Calculated properties

Task: estimate the r2SCAN result for La4Sc4Ge4CN (space group #65) (+2.4% [100] uniaxial strain, lateral dimensions fixed).
Answer: DOS near E_F (about ±0.4 eV) 0.501 states/eV per atom, energy relative to the unstrained structure 7.298 meV atom⁻¹ and uniaxial stress (+ tensile, − compressive) 4.312 GPa

Q: What does LDA give for Mg5CoS6 (space group #12)?
A: The DOS near E_F (about ±0.4 eV) is 0.397 states/eV per atom, the near-E_F spin polarization is -72.04 % and the largest single-site spin moment (m_max) is 2.270 μB.

Task: estimate the r2SCAN result for Hg3Mn3Se2Te4 (space group #156).
Answer: DOS near E_F (about ±0.4 eV) 0.051 states/eV per atom, near-E_F spin polarization 49.70 % and largest single-site spin moment (m_max) 4.444 μB

Q: What does PBEsol+SOC give for Sn9Si2C (space group #156)?
A: The DOS near E_F (about ±0.4 eV) is 0.222 states/eV per atom.